Simulation summary

Ca8Pt2Au (Cm) was studied in r2SCAN meta-GGA, where its enthalpy of formation equals -0.6 eV per atom.
Within r2SCAN+U, stibivanite (VSb$_2$O$_5$) (C2/c) is found to have an effective mass of holes at 2° to the c-axis of 4.8 m0 and a hole mass 2° off the bc-plane normal of 17 m0.